Computed values

the NbN/AlN/NbN stack in short circuit ((0001)-oriented wurtzite film, N-terminated (111) electrodes) (8 cation planes thick, rock-salt NbN strained to fit the film, abrupt single-domain model) was studied in PBEsol on r2SCAN+rVV10 geometries (remark: not checked against measurements; an electrode reconstructed), where its electric field across the film thickness (negative when opposing the polarisation) equals -4.8 MV/cm.
Within LDA on r2SCAN+rVV10 geometries, a tetragonal P4mm BaTiO$_{3}$(001) ferroelectric capacitor with Rh(001) electrodes under short-circuit boundary conditions (17 cation planes thick, ending in TiO2, fcc Rh strained to fit the film, abrupt single-domain model) (remark: not checked against measurements; carriers spilled into the film in r2SCAN+rVV10, so barriers and fields reflect a pinned band edge, not the interface) is found to have an electric field across the film thickness (negative when opposing the polarisation) of -1.6 MV/cm.
a shorted capacitor of polar (Pca21) HfO2 (111) between Al(111) electrodes (6 cation planes thick, fcc Al strained to fit the film, abrupt single-domain model, polarization counted from cubic fluorite) was studied in TASK on r2SCAN+rVV10 geometries (remark: not checked against measurements), where its electric field across the film thickness (negative when opposing the polarisation) equals 1.5 MV/cm.
a shorted FeCAP made of (001)-oriented Pca21 Hf$_{0.5}$Zr$_{0.5}$O$_{2}$ and (111)-oriented, titanium-terminated TiN electrodes (6 cation planes thick, ordered alloy, rock-salt TiN strained to fit the film, abrupt single-domain model, polarization counted from cubic fluorite) was studied in TASK on r2SCAN+rVV10 geometries (remark: not checked against measurements; the film is so thin that its interfaces distort its middle; the film became distorted at an interface), where its electric field across the film thickness (negative when opposing the polarisation) equals -3.4 MV/cm.
Within r2SCAN+rVV10, the Ta(001)/Pca2_1-Hf$_{0.5}$Zr$_{0.5}$O$_{2}$(001)/Ta(001) junction in short circuit (8 cation planes thick, ordered alloy, bcc Ta strained to fit the film, abrupt single-domain model, polarization counted from cubic fluorite) (remark: not checked against measurements) is found to have an electric field across the film thickness (negative when opposing the polarisation) of -2.0 MV/cm.
a tetragonal P4mm BaTiO$_{3}$(001) ferroelectric capacitor with Cr(001) electrodes under short-circuit boundary conditions (16 cation planes thick, ending in TiO2 below and BaO above, bcc Cr strained to fit the film, single domain, polarized away from the top interface) was studied in r2SCAN+rVV10 (remark: not checked against measurements; an interface reacted; carriers spilled into the film in r2SCAN+rVV10, so barriers and fields reflect a pinned band edge, not the interface), where its electric field across the film thickness (negative when opposing the polarisation) equals 1.5 MV/cm.
Within TASK on r2SCAN+rVV10 geometries, a shorted FeCAP made of (001)-oriented Pca21 Hf$_{0.5}$Zr$_{0.5}$O$_{2}$ and (111)-oriented, titanium-terminated TiC electrodes (8 cation planes thick, ordered alloy, rock-salt TiC strained to fit the film, abrupt single-domain model, polarization counted from cubic fluorite) (remark: not checked against measurements; the film became distorted at an interface) is found to have an electric field across the film thickness (negative when opposing the polarisation) of -2.3 MV/cm.
a shorted capacitor of tetragonal (P4mm) KNbO3 (001) between Al(001) electrodes (17 cation planes thick, ending in KO, fcc Al strained to fit the film, abrupt single-domain model) was studied in TASK on r2SCAN+rVV10 geometries (remark: not checked against measurements; an electrode reconstructed; sensitive to the k-mesh; carriers spilled into the film in r2SCAN+rVV10, so barriers and fields reflect a pinned band edge, not the interface), where its electric field across the film thickness (negative when opposing the polarisation) equals -0.8 MV/cm.